Tl2BaSn2Te4 (C2/m) (+3% uniaxial strain along [010]) was studied in PBEsol (remark: doubtful), where its mean clamped-ion dielectric constant equals 17.99 and its direction-averaged n(0) equals 4.242.
Y<sub>3</sub>Sc<sub>2</sub>InN<sub>6</sub> (C2/m, No. 12) (uniaxially strained by +3.6% along [010]) was studied in r2SCAN (remark: doubtful), where its mean clamped-ion dielectric constant equals 8.610 and its direction-averaged n(0) equals 2.934.
Within r2SCAN, SrAgO2 (C2/m) (+2.4% uniaxial strain along [001], other dimensions held) (remark: doubtful) is found to have a mean clamped-ion dielectric constant of 8.968 and a direction-averaged n(0) of 2.995.
chalcopyrite silver aluminium diselenide was studied in r2SCAN, where its mean clamped-ion dielectric constant equals 6.099 and its direction-averaged n(0) equals 2.470. In the lab, AgAlSe2 (I-42d) shows a refractive index of 2.47 (chalcopyrite).
LiAgIn2Se3Te (P1) was studied in r2SCAN (remark: doubtful), where its mean clamped-ion dielectric constant equals 6.792 and its direction-averaged n(0) equals 2.606.
SrCaBi2O6 (R3) was studied in N12, where its mean clamped-ion dielectric constant equals 4.869, its direction-averaged n(0) equals 2.207 and its n<sub>e</sub> − n<sub>o</sub> equals 0.019.
K<sub>2</sub>Ba<sub>2</sub>BiSb (P-4m2, No. 115) ((2+2) SL) was studied in PBEsol (remark: doubtful), where its mean clamped-ion dielectric constant equals 6.549 and its direction-averaged n(0) equals 2.559.
Within PBEsol, CsBeP (P4/nmm, No. 129) (remark: doubtful) is found to have a mean clamped-ion dielectric constant of 10.06, a direction-averaged lattice contribution to the thermal conductivity at 300 K of 6.850 W/mK, an in-plane (⊥ c) lattice thermal conductivity at 300 K of 10.12 W/mK, a lattice contribution to the c-axis thermal conductivity at 300 K of 0.300 W/mK, an average κ<sub>L</sub> at 300 K (isotopically pure) of 6.850 W/mK and a direction-averaged n(0) of 3.172.
CdZn<sub>5</sub>Te<sub>6</sub> (P3m1, No. 156) (keeping the MgZn<sub>5</sub>Te<sub>6</sub> lattice) was studied in EV93, where its mean clamped-ion dielectric constant equals 7.790 and its direction-averaged n(0) equals 2.791.
barium metagermanate (BaGeO<sub>3</sub>) (P2<sub>1</sub>2<sub>1</sub>2<sub>1</sub>, No. 19) was studied in PBEsol, where its mean clamped-ion dielectric constant equals 3.348 and its direction-averaged n(0) equals 1.830. In experiments on BaGeO3 (hexagonal), the refractive index is 1.678 (at 589 nm, least principal value).
Sc<sub>3</sub>InAl<sub>2</sub>N<sub>6</sub> (Pmmm, No. 47) was studied in PBEsol (remark: doubtful), where its mean clamped-ion dielectric constant equals 10.17 and its direction-averaged n(0) equals 3.190.
Within r2SCAN, zincblende beryllium monosulfide (F-43m, No. 216) (at 1.5 gigapascals) is found to have a mean clamped-ion dielectric constant of 4.964, a direction-averaged n(0) of 2.228 and a n<sub>e</sub> − n<sub>o</sub> of 0.000.
KAcTe<sub>2</sub> (R-3m, No. 166) was studied in AK13, where its mean clamped-ion dielectric constant equals 4.445, its direction-averaged n(0) equals 2.108 and its n<sub>e</sub> − n<sub>o</sub> equals -0.264.
Au<sub>2</sub>SbAsS<sub>4</sub> (P1, No. 1) (-2% biaxial strain parallel to (010)) was studied in PBEsol (remark: doubtful), where its mean clamped-ion dielectric constant equals 11.27 and its direction-averaged n(0) equals 3.357.
Y<sub>5</sub>InN<sub>6</sub> (P2/m, No. 10) was studied in PBEsol (remark: doubtful), where its mean clamped-ion dielectric constant equals 10.25 and its direction-averaged n(0) equals 3.201.
Within PBEsol, Cs<sub>2</sub>KRbTe<sub>2</sub> (P-4m2, No. 115) is found to have a mean clamped-ion dielectric constant of 3.602, a direction-averaged n(0) of 1.898 and a n<sub>e</sub> − n<sub>o</sub> of 0.000.